Computed values

ordered In0.5Ga0.5(1 1 0) surface [Pm-3m], 12.5 Å thick film by LDA (VWN) (remark: doubtful: it includes the strain energy of another functional's geometry) => specific surface energy 0.57 J m⁻²
AuPS4(1 0 0) surface [I-4], 16.4 Å thick film by vdW-DF-cx (remark: doubtful: it includes the strain energy of another functional's geometry) => specific surface energy -0.09 J m⁻²